Hg$_{4}$SSe$_{2}$Te (space group I-42m) / r²SCAN / formation enthalpy: -0.2 eV per atom
Pb$_{3}$SnSTe$_{3}$ (space group R3m) / PET-OMAD-S (machine-learned potential) / atomic volume: 31 A^3/atom